Calculations on Ir₂La₅Ge (I4/mcm, #140) with r2SCAN meta-GGA yield an electric field gradient (EFG) Vzz at iridium nuclei of -12.3 ×10²¹ V/m², an electric field gradient asymmetry η at the iridium nucleus of 0.34, a magnitude of the Ir quadrupole coupling constant of 243 MHz and a highest pure quadrupole resonance frequency of iridium of 124 MHz.
With r2SCAN+rVV10, we obtain for KTl2AuO2 (Pnnm) an electric field gradient (EFG) Vzz at gold nuclei of -47.8 ×10²¹ V/m², an electric field gradient asymmetry η at the gold nucleus of 0.16, a magnitude of the Au quadrupole coupling constant of 632 MHz and a highest pure quadrupole resonance frequency of gold of 317 MHz.
With r2SCAN meta-GGA, we obtain for InPd₆Sr₁₂ (Im3̄, #204) an electric field gradient (EFG) Vzz at strontium nuclei of 3.94 ×10²¹ V/m², an electric field gradient asymmetry η at the strontium nucleus of 0.43, a magnitude of the Sr quadrupole coupling constant of 29.1 MHz, a highest pure quadrupole resonance frequency of strontium of 4.77 MHz, an electric field gradient (EFG) Vzz at palladium nuclei of -6.00 ×10²¹ V/m² and an electric field gradient asymmetry η at the palladium nucleus of 0.83.
With r2SCAN meta-GGA, we obtain for IrNiLa₄ (C2/m, #12) an electric field gradient (EFG) Vzz at nickel nuclei of -1.42 ×10²¹ V/m², an electric field gradient asymmetry η at the nickel nucleus of 0.23, a magnitude of the Ni quadrupole coupling constant of 5.57 MHz, a highest pure quadrupole resonance frequency of nickel of 2.81 MHz, an electric field gradient (EFG) Vzz at iridium nuclei of -8.86 ×10²¹ V/m² and an electric field gradient asymmetry η at the iridium nucleus of 0.34.
Calculations on Ir₃LaP (I4mm, #107) with r2SCAN meta-GGA yield an electric field gradient (EFG) Vzz at lanthanum nuclei of 2.06 ×10²¹ V/m², a magnitude of the La quadrupole coupling constant of 10.3 MHz and a highest pure quadrupole resonance frequency of lanthanum of 2.20 MHz.
With r2SCAN meta-GGA, we obtain for PtMg₂BaSi (I4mm, #107) an electric field gradient (EFG) Vzz at platinum nuclei of -28.0 ×10²¹ V/m² and an electric field gradient asymmetry η at the platinum nucleus of 0.00.
Calculations on Zn₈Ir₄La (I4/mmm, #139) with r2SCAN meta-GGA yield an electric field gradient (EFG) Vzz at iridium nuclei of -29.3 ×10²¹ V/m² and an electric field gradient asymmetry η at the iridium nucleus of 0.26.
Calculations on PtRh₂B₂ (Cc, #9) with r2SCAN meta-GGA yield an electric field gradient (EFG) Vzz at platinum nuclei of -9.70 ×10²¹ V/m² and an electric field gradient asymmetry η at the platinum nucleus of 0.65.
Calculations on Ti2IrPd (P4/mmm) with r2SCAN meta-GGA yield an electric field gradient (EFG) Vzz at iridium nuclei of 4.68 ×10²¹ V/m² and an electric field gradient asymmetry η at the iridium nucleus of 0.00.
Calculations on Ti2RuIr (P4/mmm) with r2SCAN meta-GGA yield an electric field gradient (EFG) Vzz at iridium nuclei of -10.8 ×10²¹ V/m², an electric field gradient asymmetry η at the iridium nucleus of 0.00, a magnitude of the Ir quadrupole coupling constant of 213 MHz and a highest pure quadrupole resonance frequency of iridium of 107 MHz.
Calculations on CaRhIrAl2 (P4/nmm) with r2SCAN meta-GGA yield an electric field gradient (EFG) Vzz at iridium nuclei of -3.87 ×10²¹ V/m², an electric field gradient asymmetry η at the iridium nucleus of 0.00, a magnitude of the Ir quadrupole coupling constant of 76.3 MHz and a highest pure quadrupole resonance frequency of iridium of 38.2 MHz.
With r2SCAN meta-GGA, we obtain for PtRh₂Ni (P4/mmm, #123) an electric field gradient (EFG) Vzz at platinum nuclei of -3.89 ×10²¹ V/m² and an electric field gradient asymmetry η at the platinum nucleus of 0.00.
Calculations on Mg8IrAg2 (C2/m) with r2SCAN meta-GGA yield an electric field gradient (EFG) Vzz at iridium nuclei of -6.74 ×10²¹ V/m², an electric field gradient asymmetry η at the iridium nucleus of 0.31, a magnitude of the Ir quadrupole coupling constant of 133 MHz and a highest pure quadrupole resonance frequency of iridium of 67.5 MHz.
With r2SCAN meta-GGA, we obtain for AuSc₄GeO (Cmcm, #63) an electric field gradient (EFG) Vzz at gold nuclei of 25.8 ×10²¹ V/m², an electric field gradient asymmetry η at the gold nucleus of 0.16, a magnitude of the Au quadrupole coupling constant of 341 MHz and a highest pure quadrupole resonance frequency of gold of 171 MHz.
With r2SCAN+rVV10, we obtain for KAuI2 (R-3m) an electric field gradient (EFG) Vzz at gold nuclei of -38.2 ×10²¹ V/m² and an electric field gradient asymmetry η at the gold nucleus of 0.00.
Calculations on bilayer iridate Ir₂Sr₃O₇ (I4/mmm, #139) with r2SCAN meta-GGA yield an electric field gradient (EFG) Vzz at iridium nuclei of -5.31 ×10²¹ V/m², an electric field gradient asymmetry η at the iridium nucleus of 0.00, a magnitude of the Ir quadrupole coupling constant of 105 MHz and a highest pure quadrupole resonance frequency of iridium of 52.4 MHz.
Calculations on PtHf₂Ge₂ (C2/m, #12) with r2SCAN meta-GGA yield an electric field gradient (EFG) Vzz at platinum nuclei of 11.8 ×10²¹ V/m² and an electric field gradient asymmetry η at the platinum nucleus of 0.23.
With r2SCAN meta-GGA, we obtain for Au₃Ti₄Hf₂C₃ (C2/c, #15) an electric field gradient (EFG) Vzz at hafnium nuclei of 6.16 ×10²¹ V/m², an electric field gradient asymmetry η at the hafnium nucleus of 0.19, a magnitude of the Hf quadrupole coupling constant of 502 MHz and a highest pure quadrupole resonance frequency of hafnium of 107 MHz.
Calculations on GaAu₆Ba₂Si₂ (R3̄m, #166) with r2SCAN meta-GGA yield an electric field gradient (EFG) Vzz at gold nuclei of -37.5 ×10²¹ V/m² and an electric field gradient asymmetry η at the gold nucleus of 0.21.
Calculations on GaIrYLa (Amm2, #38) with r2SCAN meta-GGA yield an electric field gradient (EFG) Vzz at lanthanum nuclei of 5.20 ×10²¹ V/m², an electric field gradient asymmetry η at the lanthanum nucleus of 0.27, a magnitude of the La quadrupole coupling constant of 25.9 MHz and a highest pure quadrupole resonance frequency of lanthanum of 5.51 MHz.
Calculations on AuLa₂Te₄ (P2₁/m, #11) with r2SCAN+rVV10 yield an electric field gradient (EFG) Vzz at gold nuclei of 16.1 ×10²¹ V/m², an electric field gradient asymmetry η at the gold nucleus of 0.41, a magnitude of the Au quadrupole coupling constant of 213 MHz and a highest pure quadrupole resonance frequency of gold of 109 MHz.
With r2SCAN meta-GGA, we obtain for IrRhLaGe₂ (P4/nmm, #129) an electric field gradient (EFG) Vzz at iridium nuclei of -3.98 ×10²¹ V/m², an electric field gradient asymmetry η at the iridium nucleus of 0.00, a magnitude of the Ir quadrupole coupling constant of 78.5 MHz and a highest pure quadrupole resonance frequency of iridium of 39.3 MHz.
Calculations on Ga₃CuPt₂ (R3̄c, #167) with r2SCAN meta-GGA yield an electric field gradient (EFG) Vzz at platinum nuclei of -27.8 ×10²¹ V/m² and an electric field gradient asymmetry η at the platinum nucleus of 0.00.
With r2SCAN+rVV10, we obtain for RhPtTe₂ (R3m, #160) an electric field gradient (EFG) Vzz at platinum nuclei of 4.18 ×10²¹ V/m² and an electric field gradient asymmetry η at the platinum nucleus of 0.00.